Computed values

## diamond-type C(111) with a Pt(001) overlayer
r2SCAN+rVV10 results
separation between the metal and substrate slabs: 1.89 Å

## KrF2(112)/CdGeAs2(110) heterointerface
r2SCAN+rVV10 with HSE06 band edges results
band offset VBM(film) − VBM(substrate): -3.54 eV
band offset CBM(film) − CBM(substrate): 0.65 eV

## SrVO3 on ZnO(0001)
DFT (r2SCAN) results
interfacial energy: 0.67 J/m2

## P-3m1 Sc2C(0001) on P63/mmc Ti3SiC2(0001)
r2SCAN+rVV10 results
separation work: 3.67 J/m2
shortest nearest-neighbour distance across the interface: 2.77 Å
work function of the film minus that of the substrate: -1.09 eV

## film of Cu2As on GaN(0001)
DFT (r2SCAN) results
interfacial energy: 1.23 J/m2

## AgCl(110)/CaSO4(001) heterointerface
r2SCAN+rVV10 with HSE06 band edges results
band offset VBM(film) − VBM(substrate): 1.89 eV
band offset CBM(film) − CBM(substrate): -3.97 eV

## P-4m2 AlInAs2(112) [zincblende (110)] on Pnma LaScO3(001)
r2SCAN+rVV10 results
separation work: 1.55 J/m2
shortest nearest-neighbour distance across the interface: 1.78 Å
interface dipole: 1.67 eV

## film of Ti on a-ZrO2
DFT (r2SCAN) results
remark: a learned potential made the glass
metal work function after separation from the dielectric: 3.740 eV
unrelaxed W_sep: 4.972 J/m2